monoclinic HfO2 in P21/c, interstitial H next to interstitial O, charge +1, on the O site with 3 Hf at 2.04 to 2.14 Å, atom: Hf with 8 O at 2.05 to 2.30 Å, 2.1 Å from the defect by r²SCAN -> Bader charge of Hf (ground state) 2.65 e, change in the Bader charge of Hf (from the perfect crystal) 0.00 e